Simulation summary

We ran DFT (PBEsol) on ZrAuLi2 (space group Pmm2) and found that its electrical resistivity at 300 K is 47 uOhm cm. When rammelsbergite (NiAs2) (space group Pnnm) is calculated with r2SCAN meta-GGA, the electrical resistivity at 300 K is 16 uOhm cm.